Simulation summary

Formula, Symmetry, Case, Method, Remark, Result
Mg3Y3Rh2Zn, "P31m, trigonal", -, DFT-r2SCAN, -, D(E) averaged from about 0.4 eV below to about 0.4 eV above EF 0.627 states/eV per atom
YSc2Cu, "Cmcm, orthorhombic", "neutral Sc vacancy (V_Sc), 32-site supercell", vdW-DF2, -, D(E) averaged from about 0.4 eV below to about 0.4 eV above EF 1.280 states/eV per atom
Au7AgIn2Sb2, "C2/m, monoclinic", "substitutional P impurity at the Sb site (P_Sb), 1-in-4 replacement", DFT-PBEsol, -, D(E) averaged from about 0.4 eV below to about 0.4 eV above EF 0.378 states/eV per atom
HfTi5AlC3, "R3m, rhombohedral", "neutral Ti self-interstitial (Ti_i), 40-site supercell", SOGGA11, -, D(E) averaged from about 0.4 eV below to about 0.4 eV above EF 0.550 states/eV per atom
SrAuF4, I4/mcm, "Se substituting for F, 1 in 16", DFT-PBEsol, -, D(E) averaged from about 0.4 eV below to about 0.4 eV above EF 0.388 states/eV per atom
TiNi4Al5, "P4/mmm, tetragonal", -, DFT-PBEsol, -, D(E) averaged from about 0.4 eV below to about 0.4 eV above EF 0.515 states/eV per atom
SrY2Sn9, "P4/mmm, tetragonal", -, BEEF-vdW, -, D(E) averaged from about 0.4 eV below to about 0.4 eV above EF 0.489 states/eV per atom
In4GaAs4N, "I4/m, tetragonal", -, SCAN+rVV10, -, D(E) averaged from about 0.4 eV below to about 0.4 eV above EF 0.378 states/eV per atom
CdZn2STe2, "C222, orthorhombic", "neutral Te vacancy (V_Te), 24-site supercell", DFT-PBEsol, -, D(E) averaged from about 0.4 eV below to about 0.4 eV above EF 0.036 states/eV per atom
YNb2Fe2, "I4/mmm, tetragonal", -, HISS, -, D(E) averaged from about 0.4 eV below to about 0.4 eV above EF 0.463 states/eV per atom
CaCdO2, "P4/mmm, tetragonal", -, mBEEF, -, D(E) averaged from about 0.4 eV below to about 0.4 eV above EF 0.063 states/eV per atom
CrAl2, "Cmcm, orthorhombic", "neutral Cr vacancy (V_Cr), 48-site supercell", DFT-r2SCAN, -, D(E) averaged from about 0.4 eV below to about 0.4 eV above EF 0.338 states/eV per atom; spin polarization P close to the Fermi level -2.19 %; total spin moment ms of the cell 2.796 Bohr magnetons; maximum local spin moment 2.524 Bohr magnetons
V3GaN, Cmcm, "neutral N vacancy, 30-atom cell", DFT-r2SCAN, -, D(E) averaged from about 0.4 eV below to about 0.4 eV above EF 0.706 states/eV per atom
La2FeZnO6, "R-3, rhombohedral", "neutral O vacancy (V_O), 40-site supercell", DFT-r2SCAN, -, D(E) averaged from about 0.4 eV below to about 0.4 eV above EF 0.088 states/eV per atom; spin polarization P close to the Fermi level 88.79 %; total spin moment ms of the cell 18 Bohr magnetons; maximum local spin moment 3.821 Bohr magnetons
WTi2C2Si, "P3m1, trigonal", "substitutional Mn impurity at the Ti site (Mn_Ti) (site 3 of 4), 1-in-16 replacement", DFT-r2SCAN, "doubtful: the cells may differ in a second way, such as a distortion that only some of them made, so their differences needn't come from the stated change", D(E) averaged from about 0.4 eV below to about 0.4 eV above EF 0.388 states/eV per atom
SbP, "P-1, triclinic", -, rVV10, -, D(E) averaged from about 0.4 eV below to about 0.4 eV above EF 0.226 states/eV per atom
Mg4GaSn3, "P4/mmm, tetragonal", "neutral Sn vacancy (V_Sn) (site 2 of 2), 32-site supercell", HSE03, doubtful, D(E) averaged from about 0.4 eV below to about 0.4 eV above EF 0.382 states/eV per atom
CrIr3, Pm-3m, "As substituting for Cr, 1 in 8", DFT-r2SCAN, -, D(E) averaged from about 0.4 eV below to about 0.4 eV above EF 0.684 states/eV per atom; spin polarization P close to the Fermi level 34.19 %; total spin moment ms of the cell 9.374 Bohr magnetons; maximum local spin moment 2.532 Bohr magnetons
Cr3Ge, Pm-3n, "Pb substituting for Ge, 1 in 8", DFT-HSE06, -, D(E) averaged from about 0.4 eV below to about 0.4 eV above EF 0.558 states/eV per atom
Ag4CuIn, "P3m1, trigonal", -, HSE12s, -, D(E) averaged from about 0.4 eV below to about 0.4 eV above EF 0.232 states/eV per atom
Cs2PdCuCl6, "I4/mmm, tetragonal", "substitutional Br impurity at the Cl site (Br_Cl) (next to 1 Cu), 1-in-24 replacement", DFT-PBEsol, -, D(E) averaged from about 0.4 eV below to about 0.4 eV above EF 0.220 states/eV per atom
Nb3Rh, Pm-3n, "Sn substituting for Rh, 1 in 8", DFT-HSE06, -, D(E) averaged from about 0.4 eV below to about 0.4 eV above EF 0.616 states/eV per atom
ordered Sn0.375Ge0.375Si0.25, "Pm, monoclinic", "substitutional Al impurity at the Sn site (Al_Sn) (next to 3 Ge and 1 Sn), 1-in-12 replacement", r²SCAN+SOC, -, D(E) averaged from about 0.4 eV below to about 0.4 eV above EF 0.131 states/eV per atom
Ba2GeTe5, "Cm, monoclinic", "neutral Ge vacancy (V_Ge), 32-site supercell", vdW-DF, -, D(E) averaged from about 0.4 eV below to about 0.4 eV above EF 0.225 states/eV per atom